Within r²SCAN+rVV10, HfCd7In16Ge8As32 (I-42m) is found to have a shear modulus of 26 GPa and a Young's modulus of 68 GPa.
Within r²SCAN+rVV10, Sb3AsS6 (Pmc2_1) is found to have a shear modulus of 17 GPa and a Young's modulus of 41 GPa.
Within DFT-r2SCAN, ScMoO4 (Pbcn) is found to have a shear modulus of 84 GPa and a Young's modulus of 219 GPa.
Within r²SCAN+rVV10, LaSc5Rh4 (P4/mmm) is found to have a shear modulus of 45 GPa and a Young's modulus of 117 GPa.
BaYCuSe3 (Cmcm) was studied in DFT-r2SCAN, where its shear modulus equals 26 GPa and its Young's modulus equals 66 GPa.
Within DFT-r2SCAN, Mo3N2 (C2/m) is found to have a shear modulus of 167 GPa and a Young's modulus of 431 GPa.
Within r²SCAN+rVV10, LiHfON (I41md) is found to have a shear modulus of 105 GPa and a Young's modulus of 261 GPa.
Within r²SCAN+U, BaRu2O8 (C2/m) is found to have a shear modulus of 9 GPa and a Young's modulus of 26 GPa.
Ba2SnAs2 (P21/c) was studied in r²SCAN+rVV10, where its shear modulus equals 21 GPa and its Young's modulus equals 54 GPa.
SrCu2Si2 (I4/mmm) was studied in DFT-r2SCAN, where its shear modulus equals 62 GPa and its Young's modulus equals 152 GPa.
Mn2FeGe5 (P-4n2) was studied in DFT-r2SCAN, where its shear modulus equals 75 GPa and its Young's modulus equals 174 GPa.
ordered Hf0.25Zr0.75 (P6_3/mmc) was studied in r²SCAN+rVV10, where its shear modulus equals 47 GPa and its Young's modulus equals 122 GPa.
sodium orthothioborate (Na3BS3) (C2/c) was studied in r²SCAN+rVV10, where its shear modulus equals 17 GPa and its Young's modulus equals 42 GPa.
Within r²SCAN+U+rVV10, CsMn4Cl9 (I4_1/a) is found to have a shear modulus of 12 GPa and a Young's modulus of 31 GPa.
barium iron arsenide (BaFe2As2) (I4/mmm) was studied in DFT-r2SCAN, where its shear modulus equals 36 GPa and its Young's modulus equals 90 GPa.
ordered Ba0.5Sr0.5O (R-3m) was studied in DFT-r2SCAN, where its shear modulus equals 46 GPa and its Young's modulus equals 117 GPa.
Sr4SiAs4 (P-43n) was studied in r²SCAN+rVV10, where its shear modulus equals 31 GPa and its Young's modulus equals 77 GPa.
Cs3Sb2Br9 (P-3m1) was studied in r²SCAN+rVV10, where its shear modulus equals 9 GPa and its Young's modulus equals 22 GPa.
CuAsTe (Pnma) was studied in DFT-r2SCAN, where its shear modulus equals 23 GPa and its Young's modulus equals 61 GPa.
Within r²SCAN+rVV10, La2Ni2Ir (Immm) is found to have a shear modulus of 18 GPa and a Young's modulus of 50 GPa.
Within r²SCAN+rVV10, CsAlSe2 (C2/c) is found to have a shear modulus of 14 GPa and a Young's modulus of 36 GPa.
LiGe2N3 (Cmc2_1) was studied in DFT-r2SCAN, where its shear modulus equals 95 GPa and its Young's modulus equals 230 GPa.
Ba3In2 (C2/c) was studied in r²SCAN+rVV10, where its shear modulus equals 10 GPa and its Young's modulus equals 26 GPa.
AuSbTe (C2/c) was studied in DFT-r2SCAN, where its shear modulus equals 20 GPa and its Young's modulus equals 47 GPa.
Within r²SCAN+rVV10, Ag2CdSnTe4 (I-4) is found to have a shear modulus of 13 GPa and a Young's modulus of 35 GPa.
Within DFT-r2SCAN, Sc5CN4 (I4/m) is found to have a shear modulus of 139 GPa and a Young's modulus of 338 GPa.
MgMn6Sn6 (P6/mmm) was studied in DFT-r2SCAN, where its shear modulus equals 43 GPa and its Young's modulus equals 105 GPa.
Within DFT-r2SCAN, Nd5Sb3 (P6_3/mcm) is found to have a shear modulus of 35 GPa and a Young's modulus of 88 GPa.
Cu2ZnGeTe4 (I-42m) was studied in r²SCAN+rVV10, where its shear modulus equals 26 GPa and its Young's modulus equals 69 GPa.
Within DFT-r2SCAN, LaIn3S6 (P2_1/m) is found to have a shear modulus of 28 GPa and a Young's modulus of 74 GPa.
Within r²SCAN+rVV10, K6OTe2 (P-3m1) is found to have a shear modulus of 12 GPa and a Young's modulus of 31 GPa.
Within r²SCAN+rVV10, Zn3WO6 (R3) is found to have a shear modulus of 53 GPa and a Young's modulus of 143 GPa.